{"formula": "amorphous Fe63Si19P18", "xc": "r²SCAN", "remark": "a learned potential made the glass", "ρ [g cm⁻³]": 6.537, "CN_avg": 11.5, "mean nearest-neighbour bond distance [Å]": 2.523, "formation energy [eV/atom]": -0.134}
{"formula": "amorphous Ti60Bi40 oxide", "xc": "r2SCAN+rVV10", "remark": "a learned potential made the glass", "ρ [g cm⁻³]": 6.184, "Young's modulus [GPa]": 84.4, "mean cation coordination number": 5.68, "mean nearest-neighbour bond distance [Å]": 2.107, "formation energy [eV/atom]": -2.62}
{"formula": "amorphous Ge34Se33Te33", "xc": "r2SCAN+rVV10", "remark": "a learned potential made the glass", "ρ [g cm⁻³]": 4.841, "Young's modulus [GPa]": 19.6, "CN_avg": 2.67, "mean nearest-neighbour bond distance [Å]": 2.516, "formation energy [eV/atom]": -0.0725}
{"formula": "amorphous Ge0.3Te0.45Se0.25", "xc": "r2SCAN+rVV10", "remark": "a learned potential made the glass", "ρ [g cm⁻³]": 4.965, "Young's modulus [GPa]": 18.5, "CN_avg": 2.66, "mean nearest-neighbour bond distance [Å]": 2.563, "formation energy [eV/atom]": -0.0367}